DFT results

Within r²SCAN, TaCoP2 (Pnma) is found to have a bulk resistivity times mean free path along the axis where the product is largest of 31.9 ×10⁻¹⁶ Ω m².

Ag2 Mn1 Pd3 (Cmmm) was studied in r²SCAN, where its shortest Mn–Pd bond length equals 2.68 angstrom and its shortest Pd–Ag bond length equals 2.72 angstrom.

Within r²SCAN, Ag2 Al3 Ba2 (C2/m) is found to have a width of the photon-energy range with hyperbolic dispersion of 0.00 eV and a mean imaginary part of the interband dielectric function from 800 to 2500 nm of 26.

Within r²SCAN+rVV10, La8 Sb5 Sn1 (I-4) is found to have a density of states at the Fermi level of 1.09 per eV per atom.

Ge7 Ti4 Zn1 (I-4m2) was studied in r²SCAN, where its bulk resistivity times mean free path along the axis where the product is largest equals 68.9 ×10⁻¹⁶ Ω m².

Within r²SCAN, In3 Zr2 (P4/m) is found to have a plasma frequency ω_p of 3.49 eV, a Fermi velocity v_F (rms) of 4.58 ×10⁵ m/s, a resistivity–mean free path product (ρλ) of 19.7 ×10⁻¹⁶ Ω m², a ħω_p,min of 2.80 eV, a max. plasma freq. of 3.78 eV and a figure of merit ρλ along the optimal transport axis of 17.8 ×10⁻¹⁶ Ω m².

Fe1 Pd1 V2 (P4/mmm) was studied in r²SCAN, where its plasma frequency ω_p equals 4.43 eV, its Fermi velocity v_F (rms) equals 3.63 ×10⁵ m/s, its resistivity–mean free path product (ρλ) equals 9.50 ×10⁻¹⁶ Ω m², its ħω_p,min equals 2.42 eV, its max. plasma freq. equals 5.14 eV and its figure of merit ρλ along the optimal transport axis equals 6.95 ×10⁻¹⁶ Ω m².

Within HSE06, Cl4 La1 Li1 (I41/a) is found to have a calculated direct gap E_g^dir of 6.32 eV and a calculated fundamental gap including spin–orbit effects of 6.11 eV.

Within r²SCAN, Ru5 Ta3 (Pbam) is found to have a PDOS(E_F) of tantalum 5d orbitals per eV per atom of Ta of 0.18 and a PDOS(E_F) of ruthenium 4d orbitals per eV per atom of Ru of 0.36.

Within r²SCAN, C3 Si3 Ta2 V4 (C2/c) is found to have a reflectance (λ = 450 nm) of 44 %, a reflectance (λ = 550 nm) of 47 %, a reflectance (λ = 633 nm) of 50 % and a reflectance (λ = 650 nm) of 51 %.

Within r²SCAN, Ni3 Si4 Th2 Zn1 (P-4m2) is found to have a Fermi-level DOS including spin-orbit effects of 0.29 per eV per atom.

Within r²SCAN+rVV10, Co1 Fr2 Se2 (Ibam) is found to have a modulus of the Co atomic spin moment with SO coupling of 2.31 Bohr magnetons.